Calculated properties

* a-InGaZnO<sub>4</sub> at a low density of 5.53 g/cm³, Zn atom (bonded to 5 O; to 4 O without the defect; 2.33 Å from the defect) at interstitial H (charge -1; as a hydroxyl; nearest metals Zn at 2.3 Å, In at 2.6 Å, Zn at 2.9 Å, In at 2.9 Å and Ga at 2.9 Å): HSE06 on r2SCAN geometries (remark: such values missed their lab check; a learned potential made the glass; metals trap two of the electrons, and in HSE06 such forms are almost never as stable as charge +1) quadrupole coupling C_Q of ⁶⁷Zn -15.6 MHz